Simulation summary

[PBE] Ag3Ca (Pm-3m, no. 221): highest zone-centre vibration of the computed cell = 187.1 cm⁻¹, Drude plasma energy (mean over directions) = 7.277 eV, resistivity times mean free path, ρλ (mean over directions) = 9.519 10⁻¹⁶ Ω m², energy of mixing from Ca and Ag in the Fm-3m structure = -150.9 meV/atom
[PBE] ZrTiO4 (P21): highest zone-centre vibration of the computed cell = 735.7 cm⁻¹
[MACE-MPA-0+D3(BJ) (machine-learned potential)] Al4Y3LaO12 (Im-3m, no. 229): highest zone-centre vibration of the computed cell = 791.7 cm⁻¹
[PET-OMAD-S (machine-learned potential)] Ag2Mg3Zn (P63/mmc): highest zone-centre vibration of the computed cell = 414.4 cm⁻¹
[r2SCAN] CuAu-ordered InGaSb2 (P-4m2): highest zone-centre vibration of the computed cell = 200.0 cm⁻¹, energy of mixing from InSb and GaSb in the F-43m structure = 18.83 meV/atom
[PBEsol] HfZr2GeO8 (P2/m): highest zone-centre vibration of the computed cell = 783.9 cm⁻¹
[rSCAN] AlGa3P4 (P-43m): highest zone-centre vibration of the computed cell = 434.2 cm⁻¹, energy of mixing from AlP and GaP in the F-43m structure = 1.905 meV/atom
[LDA] zinc-blende GaSb (F-43m): highest zone-centre vibration of the computed cell = 226.3 cm⁻¹
[rigid-ion Morse (force field)] Sn2Mg2SiGeO10 (Cm, no. 8): highest zone-centre vibration of the computed cell = 919.5 cm⁻¹
[PET-OMAD-S (machine-learned potential)] Sn2Pb2SeS3 (Fmm2, no. 42): highest zone-centre vibration of the computed cell = 202.7 cm⁻¹
[MACE-MPA-0 (machine-learned potential)] Ga2Ag2Se3S (C2, no. 5): highest zone-centre vibration of the computed cell = 298.2 cm⁻¹, energy of mixing from AgGaS2 and AgGaSe2 in the I-42d structure = 5.718 meV/atom
[MACE-MPA-0 (machine-learned potential)] Hg3ZnTe4 (P-43m, no. 215): highest zone-centre vibration of the computed cell = 143.1 cm⁻¹, energy of mixing from HgTe and ZnTe in the F-43m structure = 8.599 meV/atom
[r2SCAN+D3(BJ)-ATM] SnGe2S3Se3 (P31m, no. 157): highest zone-centre vibration of the computed cell = 349.3 cm⁻¹, energy of mixing from GeSSe and SnSSe in the P3m1 structure = 13.23 meV/atom
[PBE] PtAlGa (F-43m): highest zone-centre vibration of the computed cell = 267.1 cm⁻¹
[PBE] PbB2C2 (I4/mcm, no. 140): highest zone-centre vibration of the computed cell = 1277 cm⁻¹
[r2SCAN] Li3PSe2S2 (Fmm2): highest zone-centre vibration of the computed cell = 522.6 cm⁻¹, energy of mixing from Li3PS4 and Li3PSe4 in the I-42m structure = 5.052 meV/atom